First-principles data

tetragonal CuGaGe2P4 in I-4 was studied in r²SCAN+rVV10, where its modulus of rigidity equals 60 GPa and its Young modulus equals 149 GPa.
Within r²SCAN+rVV10, orthorhombic strontium palladium oxide Sr2PdO3 in Pmm2 is found to have a modulus of rigidity of 56 GPa and a Young modulus of 144 GPa.
cubic Ca3Pd3(BO3)4 in I-43d was studied in r²SCAN+rVV10, where its modulus of rigidity equals 28 GPa and its Young modulus equals 74 GPa.
Within r²SCAN+rVV10, MgInAsTe in P3m1 is found to have a modulus of rigidity of 18 GPa and a Young modulus of 49 GPa.
Within r²SCAN+rVV10, rhombohedral nickel gold fluoride NiAu2F12 in R-3 is found to have a modulus of rigidity of 16 GPa and a Young modulus of 41 GPa.
tetragonal Ti3BeGe4Sb2 in P4/nmm was studied in r2SCAN meta-GGA, where its modulus of rigidity equals 83 GPa and its Young modulus equals 200 GPa.
Within r2SCAN meta-GGA, CaSc3SiAs in P4/nmm is found to have a modulus of rigidity of 46 GPa and a Young modulus of 112 GPa.
Within r2SCAN meta-GGA, Sc3Ni7B2 in P63/mmc is found to have a modulus of rigidity of 87 GPa and a Young modulus of 223 GPa.
hexagonal Hf9Si8N16 in P-62m was studied in r2SCAN meta-GGA, where its modulus of rigidity equals 93 GPa and its Young modulus equals 236 GPa.
Within r2SCAN meta-GGA, tetragonal Zr4Sb2O in I4/mmm is found to have a modulus of rigidity of 26 GPa and a Young modulus of 72 GPa.
monoclinic actinium aluminum oxide Ac3AlO6 in P21/c was studied in r2SCAN meta-GGA, where its modulus of rigidity equals 36 GPa and its Young modulus equals 100 GPa.
Within r2SCAN meta-GGA, orthorhombic sodium titanium nitride NaTi2N3 in Cmc21 is found to have a modulus of rigidity of 49 GPa and a Young modulus of 128 GPa.
monoclinic intermetallic MgRu8Ga23 in Cm was studied in r2SCAN meta-GGA, where its modulus of rigidity equals 59 GPa and its Young modulus equals 152 GPa.
Within r2SCAN meta-GGA, monoclinic manganese titanium oxide MnTi2O5 in C2/c is found to have a modulus of rigidity of 75 GPa and a Young modulus of 197 GPa.
hexagonal La3AgSiSe7 in P63 was studied in r²SCAN+rVV10, where its modulus of rigidity equals 31 GPa and its Young modulus equals 78 GPa.
Within r2SCAN meta-GGA, orthorhombic zirconium iron silicide ZrFeSi in Pnma is found to have a modulus of rigidity of 97 GPa and a Young modulus of 240 GPa.
Within r2SCAN meta-GGA, orthorhombic LaFe2AsN in Cmcm is found to have a modulus of rigidity of 68 GPa and a Young modulus of 173 GPa.
Within r2SCAN meta-GGA, rhombohedral intermetallic Pd3AuZn3In in R3m is found to have a modulus of rigidity of 27 GPa and a Young modulus of 76 GPa.
BiSiAsO5 in P21 was studied in r2SCAN meta-GGA, where its modulus of rigidity equals 15 GPa and its Young modulus equals 37 GPa.
tetragonal calcium rhodium silicide CaRh2Si2 in I4/mmm was studied in r2SCAN meta-GGA, where its modulus of rigidity equals 84 GPa and its Young modulus equals 207 GPa.
Within r2SCAN meta-GGA, tetragonal tungsten rhenium silicide W4ReSi10 in I4/mmm is found to have a modulus of rigidity of 191 GPa and a Young modulus of 450 GPa.
Within r2SCAN meta-GGA, rhombohedral cesium zirconium nitride CsZr4N5 in R-3m is found to have a modulus of rigidity of 90 GPa and a Young modulus of 229 GPa.
triclinic Li2Mg5BeIn2Te10 in P1 was studied in r²SCAN+rVV10, where its modulus of rigidity equals 14 GPa and its Young modulus equals 37 GPa.
tetragonal lead gold indium selenide PbAu8In7Se16 in P-4 was studied in r2SCAN meta-GGA, where its modulus of rigidity equals 7 GPa and its Young modulus equals 20 GPa.